Computed values

We ran G₀W₀@r2SCAN, with spin-orbit coupling where it matters, averaged at 300 K, over all directions on tetragonal TiBaO3 and found that its mean G₀W₀ electron effective mass is 0.72 m0. When InSbSe [Pnma] is calculated with G₀W₀@r2SCAN, with spin-orbit coupling where it matters, averaged at 300 K, over all directions, the mean G₀W₀ electron effective mass is 0.172 m0.